First-principles data

According to rev-vdW-DF2, MeSH adsorbed on bare CoSi2(111), ending in a Si-Co-Si trilayer (non-dissociative adsorption, θ = 0.91 nm⁻²) has a minimum S-Co distance between adsorbate S and surface Co of 2.26 Å.
According to rev-vdW-DF2, ethanethiol inhibitor adsorbed on uncovered Co(0001) (non-dissociative adsorption, θ = 1.19 nm⁻²) (remark: at best metastable, as a reacted form is lower in r2SCAN+rVV10) has a minimum S-Co distance between adsorbate S and surface Co of 2.19 Å.